DFT results

Q: What does HSE06 give for CuPt-ordered In0.5Ga0.5As?
A: The theoretical widest gap near the Fermi level is 0.614 eV and the theoretical gap between filled and empty levels is 0.614 eV.
Measurements on In0.5Ga0.5As (alloy, F-43m) find a band gap of 0.81 eV.

Task: estimate the PBE result for a (0001) film of Co (about 14 Å thick).
Answer: work function 4.9 eV

Task: estimate the PBEsol result for an In_Pb center (next to 6 Se) in ordered PbSe0.75S0.25 [Pm-3m, no. 221] (1 in 16).
Answer: lattice constant a 6.031 Å, mean distance from the doped site to its 6 nearest neighbours 2.944 Å and change in volume per atom -0.886 %

Task: estimate the PBEsol result for a neutral V_Se center in B3 BeSe (32-atom cell).
Answer: theoretical widest gap near the Fermi level 2.044 eV and theoretical gap between filled and empty levels 2.044 eV
When undoped BeSe (F-43m) is measured, the band gap is 4.2 eV.

Task: estimate the SevenNet-l3i5 (machine-learned potential) result for ordered SrHf0.5Zr0.5O3 [I4/m, no. 87].
Answer: volume 14 Å³ per atom

Task: estimate the PBE0@PBE result for Al3As2P [Cc, no. 9].
Answer: theoretical band gap 2.8 eV

Q: What does PET-MAD-S 1.6+D3(BJ) (machine-learned potential) give for ZrSn3S8 [P-3m1, no. 164]?
A: The energy of formation is -0.9 eV per atom.

Task: estimate the r²SCAN result for the (11-20) surface of ilmenite-type ZnGeO3 [R-3] (5.0 Å film).
Answer: theoretical band gap 2.6 eV